DFT results

r²SCAN gives EuCuP in P63/mmc a CIELAB lightness of 69, a CIELAB a* of -3, a color parameter b* of -3 and a CIELAB chroma of 4.
r²SCAN predicts that HfTiCSe in P-6m2 has a CIELAB lightness of 70, a CIELAB a* of 0.00, a color parameter b* of 13 and a CIELAB chroma of 13.
r²SCAN gives Ti2Rh6H in Fm-3m a CIELAB lightness of 84, a CIELAB a* of 4, a color parameter b* of -5 and a CIELAB chroma of 6.
r²SCAN predicts that LaPd2Ag3 in P6/mmm has a CIELAB lightness of 76, a CIELAB a* of 3, a color parameter b* of 1 and a CIELAB chroma of 3.
r²SCAN predicts that PdCuAu5 in Cmmm has a CIELAB lightness of 82, a CIELAB a* of 1, a color parameter b* of 6 and a CIELAB chroma of 6.
r²SCAN predicts that VNiIr6 in Fmmm has a CIELAB lightness of 89, a CIELAB a* of 0.00, a color parameter b* of 1 and a CIELAB chroma of 1.
r²SCAN gives Ni3Cu2 in R-3m a CIELAB lightness of 85, a CIELAB a* of 1, a color parameter b* of 4 and a CIELAB chroma of 4.
r2SCAN+rVV10 gives Tl3YSn2Se6 in C2/m a CIELAB lightness of 65, a CIELAB a* of 2, a color parameter b* of -3 and a CIELAB chroma of 3.